DFT results

Zr3Co2Zn (#123), (103) slab | r²SCAN | work function: 3.9 eV
Ti3ON3 (#217), (100) slab | r²SCAN | work function: 3.9 eV
Sm3Mg2Al (#164), (10-10) slab | r²SCAN | work function: 3.3 eV
Zr5AgSn3 (#193), (11-22) slab | r²SCAN | work function: 4.0 eV
Cr2TiS4 (C2/m), (20-1) surface | r²SCAN | work function: 4.7 eV
Hf3Bi2Sb (#63), (010) slab | r2SCAN+rVV10 | work function: 4.4 eV
YFe2Si2 (I4/mmm), (001) surface | r²SCAN | work function: 2.5 eV
B2 FeCo (Pm-3m), (210) surface | r²SCAN | work function: 4.3 eV
CuHgTe2 (#122), (102) slab | r2SCAN+rVV10 | work function: 5.3 eV
Heusler Ni2MnSb (Fm-3m), (211) surface | r²SCAN | work function: 4.4 eV
HfTi2C3 (#71), (103) slab | r²SCAN | work function: 4.4 eV
epsilon-Cu3Sn (Pmmn), (121) surface | r²SCAN | work function: 4.6 eV